Simulation summary

Within HSE06, Ir2Si3Te3 (R-3, rhombohedral) is found to have a calculated minimum direct band gap of 1.75 eV and a calculated energy gap including spin-orbit interaction of 1.48 eV.

Within the study of doping limits (r²SCAN, against HSE06's band edges), Sn4ZrGaInO13 (C2/m, monoclinic) is found to have a p-type pinning level E_pin − E_VBM of 2.46 eV and a CBM energy minus n-type Fermi-level pinning energy of -0.42 eV.